DFT results

Ti2UNa2Te6 (space group C2/m, No. 12) was studied in r2SCAN+rVV10, where its magnetic moment equals 0.36 μB/atom.
Within r2SCAN, AlGa4Zn3Y2 (space group P-4m2, No. 115) is found to have a plasma frequency of 4.43 eV, a rms Fermi velocity of 7.60 ×10⁵ m/s, a resistivity times mean free path of 20.8 ×10⁻¹⁶ Ω m², a lowest plasma frequency of 3.29 eV, a highest plasma frequency of 4.90 eV and a resistivity times mean free path along best axis of 18.0 ×10⁻¹⁶ Ω m².
ZnCo2La2 (space group C2/c, No. 15) was studied in r2SCAN, where its quadrupole coupling size (Co) equals 19.2 MHz, its highest NQR line (Co) equals 3.74 MHz, its field gradient Vzz (Zn) equals -6.48 ×10²¹ V/m², its field gradient's asymmetry (Zn) equals 0.04, its quadrupole coupling size (Zn) equals 19.1 MHz and its highest NQR line (Zn) equals 5.73 MHz.
Within r2SCAN+rVV10, C14H14Br2N4Pb (space group P2/c, No. 13) is found to have an electron mass (along b) of 8.9 m_e.